{"formula": "K4ScCr2F12", "sg": "Fdd2", "xc": "a study of an altermagnet's splitting in HSE06 (with r2SCAN's k-mesh correction)", "remark": "from a coarse k-mesh", "mean altermagnetic spin-splitting energy calculated with the HSE06 hybrid functional [eV]": 0.100}
{"formula": "Fe3As2P4", "sg": "Pnnm", "case": "compare: mixture", "xc": "RPBE", "electronic band gap from the Hammer–Hansen–Nørskov (RPBE) functional [eV]": 0.31}